{"formula": "Mo(C6H6)2 on unpassivated RuO2(110)", "case": "coverage 0.85 per nm², reacted: split into MoC6H6 (on O and Ru) and C6H6 (unbound), 6 Mo-C bonds opened", "xc": "vdW-DF2", "remark": "the same calculation in r2SCAN+rVV10 missed its lab check; other products may be lower", "reactive adsorption energy from the gas (negative if exothermic) [eV]": -4.09}
{"formula": "intermediate in the gas-phase exchange of ligands between MoI4 and Al(CH3)2Cl to give MoClI3 and Al(CH3)2I", "case": "triplet state, old and new bonds both present", "xc": "ωB97X-D3(BJ)", "Mo-I distance (bond that the reaction breaks) [Å]": 2.64, "Mo-I Mayer bond order (bond that the reaction breaks)": 0.93, "Al-Cl distance (bond that the reaction breaks) [Å]": 2.24, "Al-Cl Mayer bond order (bond that the reaction breaks)": 0.69, "Mo-Cl distance (bond that the reaction forms) [Å]": 2.55, "Mo-Cl Mayer bond order (bond that the reaction forms)": 0.55}
{"formula": "gallium- and yttrium-codoped wurtzite AlN, with 8.33% and 8.33% of cation sites occupied, respectively", "case": "cell and ions relaxed to zero stress, single Al40Ga4Y4N48 SQS cell", "xc": "HSE06", "remark": "not checked against measurements", "lattice constant a [Å]": 3.170, "lattice constant c [Å]": 5.047}
{"formula": "oxidation by aqueous HO2⁻ of the Ge–Ge bond in germanium modeled as a Ge(GeH3)3–GeH3 cluster", "case": "explicit solvation by 3 extra waters, 1 molar etchant, oxidation in more than one elementary step", "xc": "ωB97M-V/SMD//B3LYP-D4", "remark": "this method missed its lab check", "Gibbs energy of the reactant complex relative to the separated reactants (25 °C) [kJ/mol]": 15.0, "Gibbs energy of the intermediate relative to the separated reactants (with the bond broken and nothing in its place, 25 °C) [kJ/mol]": 64.4, "Gibbs energy of the second transition state relative to the separated reactants (Ge-O forms and O-O breaks, 25 °C) [kJ/mol]": 112.6, "Gibbs energy of the product complex relative to the separated reactants (25 °C) [kJ/mol]": -306.5}
{"formula": "gaseous Rh(acac)(C4H6)", "case": "name: (acetylacetonato)(butadiene)rhodium", "xc": "B2GP-PLYP-D3(BJ)//ωB97X-D3(BJ)", "remark": "not checked against measurements", "vertical ionization energy [eV]": 7.65, "adiabatic ionization energy [eV]": 7.47, "adiabatic electron affinity [eV]": 0.10, "anion vertical detachment energy [eV]": 0.92}
{"formula": "elementary step Ru(C2H5)Cl(CO)3* + * → RuCl(CO)3* + C2H5* on Ru(0001)", "xc": "harmonic transition-state theory on optB88-vdW//rev-vdW-DF2", "remark": "the same calculation in rev-vdW-DF2 missed its lab check on barriers; a ligand is bound by another atom than usual; only an estimate, as no saddle converged", "log10 of the forward rate constant in s⁻¹ (200 °C)": -1.1, "log10 of the forward rate constant in s⁻¹ (300 °C)": 1.5, "log10 of the forward rate constant in s⁻¹ (400 °C)": 3.3}
{"formula": "pristine W(110)", "case": "reaction MoOF4 → MoF4* + O* at a full inhibitor layer of acetic acid (bound by AcOH → C2H3O2* + ½ H2; 7.4 per nm²), 1.48 nm² supercell, gas pressure 10 Pa", "xc": "transition-state theory on optB88-vdW//r²SCAN+rVV10", "remark": "not checked against measurements; each molecule is taken to wait as the bound ion; from a constrained structure, not a true saddle; the adsorbed precursor is ionized, so this holds only at about one per cell; the inhibitors move aside, over an unknown barrier; with estimated vibrations", "Arrhenius activation energy of the reaction from the adsorbed state (400 °C) [eV]": 2.76, "log10 of the rate constant of the reaction from the adsorbed state in s⁻¹ (400 °C)": -10.0, "log10 of the forward rate per site in s⁻¹, ignoring the reverse reaction (400 °C)": -12.2}
{"formula": "SnCaLi", "sg": "No. 187", "case": "relaxed using the r2SCAN functional", "xc": "r²SCAN + SOC + Boltzmann transport with a constant mean free path", "remark": "not checked against measurements", "transverse orbital magnetoresistance Δρ/ρ (averaged over three axes, with field times mean free path at 100 T nm) [%]": 1.6, "transverse orbital magnetoresistance Δρ/ρ (averaged over three axes, with field times mean free path at 1000 T nm) [%]": 43, "longitudinal orbital magnetoresistance Δρ/ρ (averaged over three axes, with field times mean free path at 100 T nm) [%]": 0.14, "longitudinal orbital magnetoresistance Δρ/ρ (averaged over three axes, with field times mean free path at 1000 T nm) [%]": 1.3}
{"formula": "surface reaction WCl5* + SiI3* ⟶ WCl4* + SiClI3* on the Si-terminated tetragonal WSi2(112) slab", "xc": "harmonic transition-state theory on rev-vdW-DF2", "remark": "this method missed its lab check on barriers; a much lower path may exist; a reactant or product has no intact minimum; further bonds break past the saddle", "log10 of the forward rate constant in s⁻¹ (200 °C, per site at unit coverages)": 1.0, "log10 of the forward rate constant in s⁻¹ (300 °C, per site at unit coverages)": 3.1, "log10 of the forward rate constant in s⁻¹ (400 °C, per site at unit coverages)": 4.5}
{"formula": "defect complex of an oxygen vacancy and an added fluorine atom near the a-Al2O3/a-In3GaZn2O8 heterointerface", "case": "0.4 Å deep in a-Al2O3, measured from interface 1", "xc": "HSE06", "remark": "one site in one model; not checked against measurements", "binding energy (positive if bound) relative to a free F atom (charge +1 before and after) [eV]": 7.38}
{"formula": "Si(111) with one H on each top Si atom", "case": "etch step (*Si)GeHF2 → *SiH + GeF2(g) (GeF2 leaving), cell area 1.15 nm²", "xc": "transition-state theory on r²SCAN+rVV10", "remark": "this method missed its lab check on barriers", "log10 of the rate constant of crossing the barrier in s⁻¹ (25 °C)": -17.9, "log10 of the rate constant of crossing the barrier in s⁻¹ (250 °C)": -4.7, "log10 of the rate constant of crossing the barrier in s⁻¹ (600 °C)": 2.4}
{"formula": "Hf0.5Zr0.5O2 (polar orthorhombic, Pca2_1) co-doped with La on 3.12% and Y on 3.12% of cation sites, with charge-compensating vacancies on 1.56% of the O sublattice", "case": "unstressed, one Hf15Zr15LaYO63 SQS, uniform polarization inversion, SA-type oxygen displacement across the cation planes, Pbcm structure on the path", "xc": "LDA", "remark": "not checked against measurements", "switching barrier [meV per formula unit]": 140.8, "energy of the reversed state relative to the start, with the dopants left in place [meV per formula unit]": -2.3, "spontaneous polarization (half the charge switched along c) [μC/cm²]": 65.7}
{"formula": "amorphous Al2O3 with 7.2×10¹⁴ OH/cm²", "case": "MoO2Cl2 adsorbed on a full inhibitor layer of hexafluoroacetylacetone (enol) (bound by Hhfac + OH* → C5HO2F6* + H2O; 2.7 per nm²), less one molecule per cell,, 1.11 nm² supercell, gas pressure 10 Pa", "xc": "transition-state theory on rev-vdW-DF2//r²SCAN+rVV10", "remark": "not checked against measurements; one patch of a glass that a learned potential made; the slab has a lower form; with estimated vibrations", "log10 of the equilibrium fractional coverage by the intact molecule, ignoring reactions (400 °C)": -12.0}
{"formula": "gas-phase ion-pair formation e⁻ + HMe-amd → CH3NHCNCH3⁺ + CH3⁻ + e⁻", "case": "parent molecule: N,N'-dimethylacetamidine", "xc": "CCSD(T)//ωB97X-D3(BJ)", "remark": "not checked against measurements", "thermochemical threshold energy at 0 K [eV]": 9.45}
{"formula": "a 2-atom Rh cluster on bare C54-TiSi2(001)", "case": "lowest form found, including any reaction with the surface", "xc": "r²SCAN+rVV10", "remark": "this method missed its lab check; it reacts with the surface, and a lower structure may well be missing; the thin slab distorts; the surface is metastable, as it has a lower form", "energy per atom relative to the bulk metal [eV]": -0.60, "binding energy per atom against free atoms (positive if bound) [eV]": 6.39}
{"formula": "the aqueous conversion of [Ca(NH3)(H2O)7]²⁺ (square antiprismatic, singlet) to [Ca(NH3)(H2O)5]²⁺ (octahedral, singlet)", "case": "balanced by liquid water", "xc": "LC-ωPBE-D3(BJ)/SMD//B3LYP-D4 with no outer waters", "remark": "not checked against measurements", "standard Gibbs energy change at 25 °C [kJ/mol]": -2.3}
{"formula": "parallel-plate capacitor of wurtzite-type Al0.67Sc0.33N(0001) with both Mo(110) plates grounded", "case": "8 cation planes thick, ordered alloy with zigzag chains of the rarer cation, bcc Mo strained to fit the film, abrupt single-domain model, with 1 N added for each outermost cation at its top interface, polarized toward the top interface", "xc": "r²SCAN+rVV10", "remark": "not checked against measurements", "out-of-plane electric field in the film (negative if it opposes the polarization) [MV/cm]": 5.3}
{"formula": "ZrHfO4", "sg": "No. 65", "case": "magnesium-on-hafnium substitution", "xc": "DD-RSH-CAM", "distance from the Mg atom to its nearest neighbour, O (charge -2) [Å]": 2.13, "displacement of the Mg atom from the lattice site (charge -2) [Å]": 0.02}
{"formula": "aqueous [MoO(NH2OH)(OH)3]", "case": "distorted square pyramidal, doublet, ligand bound by 1 O on N, protonated at amine N; ligand, in any protonation state: hydroxylamine", "xc": "ωB97M-V/SMD//B3LYP-D4 with no outer waters", "Wiberg bond order from Mo to the ligand's O on N": 0.50, "Wiberg bond order from Mo to oxo": 1.76, "lowest Wiberg bond order from Mo to hydroxide": 0.65, "highest Wiberg bond order from Mo to hydroxide": 0.70}
{"formula": "bare Co(0001) surface", "case": "O atom (bonded to 3 Co of the surface) of the adsorbed product of the step MoO2Cl2 → MoOCl2* + O*, adsorbate coverage of 1.19 per nm²", "xc": "r²SCAN+rVV10", "remark": "the product may have lower forms", "shortest bond length O-Co (to the surface) [Å]": 1.85, "longest bond length O-Co (to the surface) [Å]": 1.87, "height above the adsorbate-free surface's top heavy atom [Å]": 1.2}
{"formula": "polar orthorhombic Pca21 phase of ZrO2 in which strontium replaces 6.25% of the cations, filling consecutive cation planes normal to c one at a time, and 3.12% of the oxygen atoms are removed for charge balance", "case": "at zero stress, Zr30Sr2O62 supercell without domain walls, tensor axes: 1 long axis, 3 along P (P = 0 in fluorite)", "xc": "HSE06", "remark": "not checked against measurements", "piezoelectric constant e31 [C/m²]": -1.10, "piezoelectric constant e32 [C/m²]": -2.00, "piezoelectric constant e15 [C/m²]": -0.24, "piezoelectric constant e24 [C/m²]": 0.57}
{"formula": "the aqueous cleavage of the Ga-As bond of Ga(OH)2(H2O)-AsH2 (a cluster model of GaAs) by H3PO4", "case": "no further explicit waters, etchant at 1 mol/L, a path on which the metal first binds the new group", "xc": "ωB97M-V/SMD//B3LYP-D4", "remark": "this method missed its lab check; no saddle was found, so a constrained structure stands in for it; includes the metal's uptake of water; the metal may hold too few waters", "electronic energy of the third transition state relative to the separated reactants (Ga-As breaks) [kJ/mol]": -58.0}
{"formula": "gas-phase ion-pair formation e⁻ + SiCl2(NHMe2) → SiCl(NHMe2)⁺ + Cl⁻ + e⁻", "xc": "B2GP-PLYP-D3(BJ)//ωB97X-D3(BJ)", "remark": "not checked against measurements", "thermochemical threshold energy at 0 K [eV]": 6.77}
{"formula": "bare amorphous InGaZnO4", "case": "etch step *ZnBr + HBr(g) → *ZnBr-Br + H (on 1 O) (HBr splitting its H-Br bond; once the site has reacted with 1 HBr), at a site with one Zn that starts bonded to O at 1.95, O at 2.03, O at 2.04 and Br at 2.41 Å, 1.16 nm² cell", "xc": "RPBE//r²SCAN+rVV10", "remark": "not checked against measurements; one patch of a glass that a learned potential made", "adsorption energy before reaction (negative if bound) [eV]": 0.17, "reaction energy (from the separated reactants to the product) [eV]": -0.38}